Computed values

crystal; symmetry; theory; result
monoclinic NiAg₂Cu₂Al₅; No. 8; HSE06; volume per atom 15.1 Å³ per atom
trigonal Ir₂Cu₄Al₉; No. 164; PBEsol; D(E) averaged from about 0.4 eV below to about 0.4 eV above EF 0.206 states/eV per atom